First-principles data

With PBE+D3(BJ), we obtain for ScCl<sub>3</sub> (R-3) ((0001) biaxial strain, ε = +1.5%) a hole conductivity effective mass (directional harmonic mean) of 1.494 m_e, an elastic strain energy of 2.043 meV per atom and a mean in-plane stress σ<sub>∥</sub> (positive = tensile) of 0.828 GPa.